First-principles data

| crystal | symmetry | case | theory | remark | result |
|---|---|---|---|---|---|
| an isolated pair of neutral P and Co atoms | - | lowest electronic state found, relative to the separate atoms | scalar-relativistic CCSD(T) | not checked against measurements | interatomic potential at 2 Å -1.673 eV |
| an isolated pair of neutral He and Mn atoms | - | lowest electronic state found, head-on collision, by centre-of-mass energy | scalar-relativistic MP2 | not checked against measurements | r_min at 1000 eV 0.2176 Å; r_min at 3000 eV 0.1156 Å |
| an extra K atom in amorphous La2Si2O7 | - | charge +1, Fermi level at mid-gap, mean over cells' lowest sites | HSE06 on r²SCAN geometries | not checked against measurements; a learned potential made the glass | solution energy with a gas-phase K atom as reference -2.31 eV |
| Si(111), with one H on each top Si atom | - | etch step (*Si)SiF3 + HF(g) → *SiH + SiF4(g) (HF breaking the last Si-Si back bond), 1.15 nm² cell | r²SCAN+rVV10 | - | ZPE(TS) − ZPE(adsorbed state) -0.12 eV; difference in zero-point vibrational energy between the transition state and the separated reactants -0.06 eV; ZPVE correction to the adsorption energy before reaction 0.06 eV; reaction ZPE change, ΔZPE_rxn (separated products minus separated reactants) 0.02 eV |
| ThSi2-type BaGe2 | - | geometry optimized at the r²SCAN level | r²SCAN + Boltzmann transport with a constant mean free path | not checked against measurements | transverse ordinary magnetoresistance Δρ/ρ_0 (three-axis mean, B × mean free path = 100 T·nm) 3.4 %; transverse ordinary magnetoresistance Δρ/ρ_0 (three-axis mean, B × mean free path = 1000 T·nm) 76 %; relative resistivity change from orbital motion in a longitudinal magnetic field, averaged over three axes at Bℓ = 100 T nm 1.8 %; relative resistivity change from orbital motion in a longitudinal magnetic field, averaged over three axes at Bℓ = 1000 T nm 27 % |
| stepped Mo(110) surface with a single Ta adatom at a close-packed step | - | - | GGA-PBEsol | - | step attachment energy at the ascending step edge, relative to the terrace (negative if bound to the step) -0.957 eV |
| wurtzite GaN with B on 6.25% of the cation sites | - | stress-free, one quasi-random Ga45B3N48 cell, uniform polarization reversal through the layered hexagonal structure | DFT-LDA | not checked against measurements | polarisation switching barrier 459.1 meV per formula unit; total energy change on polarization reversal with the dopant configuration frozen 0.0 meV per formula unit |
| Mg-Sn co-doped wurtzite GaN with 4.17% Mg and 4.17% Sn on the cation sites | - | unstressed single-domain crystal, disorder represented by a single Ga44Mg2Sn2N48 quasirandom cell | r²SCAN | not checked against measurements | stiffness matrix element C11 346 GPa; stiffness matrix element C12 129 GPa; stiffness matrix element C13 94 GPa; stiffness matrix element C33 377 GPa; stiffness matrix element C44 93 GPa |
| tetragonal Al3Ti | I4/mmm, no. 139 | W at the Ti position (W_Ti), TiAl3 prototype, Pearson symbol tI8 | r²SCAN + defect scattering theory | not checked against measurements | average residual resistivity per at.% over crystal directions, dilute limit 11.8 μΩ cm per at.%; specific residual resistivity along the a axis (dilute limit) 10.7 μΩ cm per at.%; c-axis residual resistivity per atomic percent in the dilute limit 14.2 μΩ cm per at.% |
| gaseous IrCp(NMe3)⁺ | - | rearranged, cation of: (cyclopentadienyl)(trimethylamine)iridium | ωB97M-V//ωB97X-D3(BJ) | - | ground state multiplicity M 2 |
| Si DB backed by three C atoms near the interface of SiO2 with the polar faces of 4H-SiC, interface model 3 | - | interface 1 (SiO2 on the silicon face, (0001), of 4H-SiC), 0.7 Å into the 4H-SiC | r²SCAN | one site in one model; shallow levels aren't counted | favoured charge state with the Fermi energy at the 4H-SiC VBM 1 e; most stable charge state when E_F lies at the CBM of 4H-SiC -1 e |
| zinc blende GeSi | F-43m, no. 216 | H interstitial (H_i), modeled as ordered, charge state q = -1, no phonon scattering by electrons or holes | r²SCAN + T-matrix and Boltzmann transport | this method missed its lab check on dopants that give free carriers; the real, disordered material conducts heat much less well | critical defect concentration for a 10% drop in κ_L at 300 K 1.5e+19 cm⁻³; critical defect concentration for a 50% drop in κ_L at 300 K 2.1e+20 cm⁻³ |
| orthorhombic Al2Ti | Cmmm, no. 65 | single Ti self-diffusion hop by the vacancy mechanism, hop distance d = 3.78 Å, (Δx/a, Δy/b, Δz/c) = (0, -0.31, 0), axes chosen so that a < b | r²SCAN + a wind-force scattering model | this method missed its lab check; may depend on the cell's size; another atom leaves its site on the way; the calculated sign isn't robust; its sign is often wrong in transition metals | electron-wind coefficient K = Z*_wind ρ for current along the jump (negative for a push along the electron flow) 37 μΩ cm |
| amorphous Ga2O3 | - | O atom (bonded to 3 Ga at 1.85 to 1.89 Å), defect-free, quenched sample 2 | r²SCAN | such values missed their lab check; a learned potential made the glass | ¹⁷O quadrupole coupling C_Q (eQV_zz/h) 5.35 MHz; asymmetry parameter η of the electric field gradient tensor 0.34 |
| gas-phase dissociative ionization e⁻ + Hdmae → dmae + H⁺ + 2 e⁻ | - | parent molecule: 2-dimethylaminoethanol, dmae: 2-dimethylaminoethoxyl radical | CCSD(T)//ωB97X-D3(BJ) | - | thermodynamic threshold energy at 0 K 18.10 eV |
| interstitial H in amorphous InGaZnO4 of low density (5.24 g/cm³) | - | 168-atom sample no. 7, Fermi level at the conduction band minimum, against ½H2 | HISS | a learned potential made the glass; the activation energy is too high, to judge by measurements | E_f + E_m (lowest formation energy, long-range migration barrier), q = +1 0.68 eV |
| a-SiO2 with OH coverage of 4.1 nm⁻² | - | intact adsorbed AlMe2Cl, surface coverage 0.69 nm⁻² | r²SCAN on r²SCAN+rVV10 geometries | one small patch, and a learned potential made the glass; the surface is metastable, as it has a lower form | vacuum-level shift upon adsorption (vs. the adsorbate-free surface) 0.47 eV |
| Cu/Cu(111), single adatom at a B-type step with alternating Cu and Ge edge atoms | - | - | r²SCAN+rVV10 | the added element's arrangement is assumed | d(Cu)_min at the bottom of the step 2.36 Å; atoms-in-molecules (Bader) charge at the step foot 0.05 e; absolute Hirshfeld spin moment at the foot of the step 0.00 μ_B |
| the third intermediate in the aqueous cleavage of the Si-N bond of Si(NH2)-NH at a corner of the cage Si4(NH)6, whose other corners bear H (a cluster model of silicon nitride) by F⁻ | - | 3 further explicit waters, etchant at 1 mol/L, associative path; at this point: adduct | ωB97M-V/SMD//B3LYP-D4 | - | Si–N(leaving group) Wiberg bond index 0.37; IAO partial charge of the central Si 1.75 e; IAO atomic charge on the departing N atom -0.97 e; WBI(Si–F, new bond) 0.48 |
| gas-phase dissociative electron attachment e⁻ + RuCpEt(CO) → RuEt(CO) + Cp⁻ | - | - | r²SCAN-D4//ωB97X-D3(BJ) | not checked against measurements | thermodynamic threshold energy at 0 K 2.29 eV |
| the gas-phase ion-pair formation e⁻ + ZrEtCl3 → ZrCl3⁻ + C2H5⁺ + e⁻ | - | - | ωB97M-V//ωB97X-D3(BJ) | not checked against measurements; a ground state's spin is unsure | thermodynamic threshold energy at 0 K 9.37 eV |
| Si-terminated CoSi2(111) with one Si atom in the surface plane replaced by Sn | - | - | BEEF-vdW on rescaled rev-vdW-DF2 geometries | the same calculation in rev-vdW-DF2 missed its lab check on pure metals; the thin clean slab is slightly more stable with its upper planes slid | substitution energy referenced to solid α-Sn and solid Si -0.10 eV; ΔE_seg (this site minus the equivalent site at 6.1 Å depth) -1.90 eV |
| 4H-SiC | P63mc, no. 186 | Si-N pair (Si_C–N_i), 4H polytype, charge +1, on the C site with 4 Si at 1.88 to 1.90 Å, atom: N with 3 Si at 1.68 to 1.69 Å, part of the defect | HSE06 ΔSCF on r²SCAN geometries | such values missed their lab check | N 1s core-level binding energy shift relative to substitutional N on the C site in charge state +1 -2.56 eV |
| an adatom of H on free-standing monolayer PdS2 (pentagonal) | - | - | r²SCAN+rVV10 | not checked against measurements | binding energy of the free neutral atom to the sheet (positive if bound) 1.40 eV |
| MgO | - | Li at the Mg position (Li_Mg), most stable geometry for each charge state | HSE | the supercell may bias an open shell's anisotropy; not checked against measurements | minimum dE_f/dε over defect orientations for biaxial tensile strain in the (001) plane, charge state 0 -9 meV/%; largest (most positive or least negative) strain derivative of the formation energy among defect orientations, (001) biaxial tension, q = 0 3 meV/%; rate of change of the formation energy with uniaxial-stress tensile strain along [110], q = 0, lowest value over orientations -4 meV/%; rate of change of the formation energy with uniaxial-stress tensile strain along [110], q = 0, highest value over orientations 1 meV/% |
| Hf(N(CH3)2)3(NH2) adsorbed on Hf/N-terminated HfN(100) | - | - | rev-vdW-DF2 | - | d(Hf_ads–N_surf), shortest 2.21 Å; minimum Hf-Hf bond length between adsorbate and surface 3.16 Å; d(N_ads–Hf_surf), shortest 2.27 Å; length of the longest Hf-N bond within the adsorbed species 2.31 Å; length of the longest C-N bond within the adsorbed species 1.47 Å; d(Hf–C) in the adsorbate 2.75 Å |
| Cl_O in amorphous Ga-Zn oxide (Ga:Zn = 1:5) | - | where the host O had one 1.82 Å bond to Ga and three bonds to Zn of 1.94, 2.07 and 2.11 Å | HSE06 (relaxed in HSE06) | a learned potential made the glass; not checked against measurements; one site in one model | incorporation energy of ½Cl2 into the O vacancy (initial charge 0, final charge +1, Fermi energy at the CBM, negative if exothermic) -0.85 eV; incorporation energy of ½Cl2 into the O vacancy (initial charge +2, final charge +1, Fermi energy at the CBM, negative if exothermic) -1.74 eV |
| ZnO | - | C at the O position (C_O), charge +1, spin 3/2, about C3v symmetry, nucleus: Zn with 3 O at 1.93 Å and 1 C at 2.17 Å, 2.17 Å from the atom with the most spin | DD-PBE0 on HSE06 geometries | this charge is never the stable one | eQV_zz/h (⁶⁷Zn) 36.0 MHz; site spin magnetisation (Voronoi-cell integration) 0.104 electrons |
| Au | - | Ge–vacancy pair (Ge_Au–V_Au), in the lowest-energy configuration along its migration path | r²SCAN | a rival form or path lies close; the same calculation in PBEsol missed its lab check | lowest principal value of the force dipole tensor (positive when it dilates the crystal) -7.3 eV; middle principal value of the elastic dipole tensor P_ij (positive = expands the crystal) -7.2 eV; highest principal component of the elastic dipole tensor, P_max (positive for expansion of the host) -6.5 eV |
| ZnTe | F-43m | B on Zn's site | HSE | - | minimum B–Te interatomic distance in charge state +1 2.34 Å; Δr(B) from the lattice site, q = +1 0.02 Å; minimum B–Zn interatomic distance in charge state -1 2.05 Å; Δr(B) from the lattice site, q = -1 1.30 Å |
| HfZrO4 | Pc | Ga on Hf's site next to interstitial H, polar orthorhombic phase, Hf and Zr in alternate (001) planes, charge -2, C1 symmetry, local vibrational mode: the 2nd highest of 3 | RPBE at r²SCAN's lattice | the structure may be metastable in r2SCAN | harmonic frequency 1345 cm⁻¹ |
| Y substituting for Zr at the 180° domain wall on (010) in ferroelectric orthorhombic (Pca2_1) ZrO2 | - | opposite tetragonal-mode signs in the two domains, no polar-layer offset (locally Pbca), q = -1, defect at nonpolar parent coordinates (0, 0, 0), 54 Å² of DW per defect, DW motion with O crossing the cation plane | PBEsol on r²SCAN+rVV10 geometries | not checked against measurements | E_b of the pristine domain wall (same wall area) 0.650 eV |